Computed values

Compound & Space group & System & Theory & Remark & Result \\
\hline
reaction cyclo[CH2CH2CH2CH2CH]* → cyclo[CH2CH2CH2CHCH]* + H* on Si-terminated C49-TiSi2(021) (axes a < c < b) & - & - & r2SCAN+rVV10//rev-vdW-DF2 & not checked against measurements & reaction energy for separately adsorbed reactants and products 0.06 eV \\
gas-phase dissociative electron attachment e⁻ + Hf(OMe)4(NCMe) → Hf(OMe)4⁻ + MeCN & - & NCMe: acetonitrile & PBE0-D3(BJ)//ωB97X-D3(BJ) & not checked against measurements & 0 K thermochemical limit for the reaction 0.98 eV \\
near-interfacial H_i defect in an a-SiO$_2$/a-InGaZnO$_4$ stack & - & 0.6 Å from interface 2 in a-InGaZnO$_4$, bonded to 1 O for q = +1 and to 1 O for q = -1 & HSE06 hybrid DFT & one site in one model; its depth differs with its charge & net spin magnetic moment in charge state +1 0.00 Bohr magnetons; shortest interatomic distance from the H atom to a bonded neighbour, O, charge state +1 0.966 Å; q$_{IAO}$(H), charge state +1 0.38 e \\
a-Al$_2$O$_3$ (7.2 OH/nm²) & - & reaction MoCp2H2 → MoH(C5H5)2* + H* (MoCp2H2 = bis(cyclopentadienyl)dihydridomolybdenum), 1.11 nm² surface unit cell & r2SCAN+rVV10 & one patch of a glass that a learned potential made; the slab has a lower form & Bader partial charge on the reacting O atom in the transition-state structure -1.49 e; Bader partial charge on the reacting Al atom in the transition-state structure 2.55 e; Bader partial charge on the reacting Mo atom in the transition-state structure 1.45 e; Bader partial charge on the reacting H atom in the transition-state structure -0.73 e \\
CO adsorbed on O-precovered Ir(111) with 9.7 O atoms per nm² & - & 1.03 nm² surface supercell & rev-vdW-DF2 & the layer rearranges into a higher form than its reference, and a lower one may exist; the search may have missed a lower arrangement of the layer & nearest surface Ir distance from adsorbate C 1.86 Å; d(C–O) in the adsorbate 1.15 Å \\
gas-phase reaction V(OEt)4 + H2O → V(OH)(OEt)3 + EtOH & - & - & transition-state theory on r2SCAN-D4//PBE0-D3(BJ) & not checked against measurements; the saddle lies below the separated products; the barrier from the reactants' complex may be much higher & log10 of the rate per molecule in s⁻¹ at a co-reactant partial pressure of 100 Pa and 200 °C 0.4; log10 of the rate per molecule in s⁻¹ at a co-reactant partial pressure of 100 Pa and 300 °C 0.6; log10 of the rate per molecule in s⁻¹ at a co-reactant partial pressure of 100 Pa and 400 °C 0.7 \\
third transition state in the aqueous cleavage of the Si-N bond of Si(NH2)3-NHSi(CH3)3 (a cluster model of SiCN) by water & - & 3 further explicit waters, in pure water, associative path; at this point: H transfer & ωB97M-V/SMD//B3LYP-D4 & - & WBI(Si–N_leaving) 0.43; net atomic charge of the silicon centre from intrinsic atomic orbitals 1.71 e; partial charge on the leaving nitrogen from intrinsic atomic orbital analysis -0.93 e \\
Rh$_2$Si & Pnma & - & RPBE + Boltzmann transport & the same calculation in r2SCAN missed its lab check; the mean free path is too short for Boltzmann transport to be reliable & ρ$_{ph}$ along the a axis at 373 K 80.0 uOhm cm; ρ$_{ph}$ along the b axis at 373 K 88.7 uOhm cm; electron-phonon resistivity at 373 K along [001] 56.1 uOhm cm; direction-averaged phonon-limited resistivity at 373 K 72.1 uOhm cm \\